Crystal & Method & Distance to the nearest S atom (at the easiest hop's saddle) [Å] & Height above the clean surface's outermost atom (at the easiest hop's saddle) [Å] & Bader charge (at the easiest hop's saddle) [e] & Magnitude of its Hirshfeld spin moment (at the easiest hop's saddle) [μB] \\
\hline
single Au adatom on 1.5%-biaxially-tensile-strained monolayer WS2 & r2SCAN+rVV10 & 2.65 & 2.05 & -0.01 & 0.60 \\